1. clean Si(001)-2×1, with its top layer of Ge, neutral Ge atom on Si's site, 2.36 nm² cell: r2SCAN+rVV10 mean length of the Ge atom's bonds to the host (in the ninth atomic layer) 2.39 Å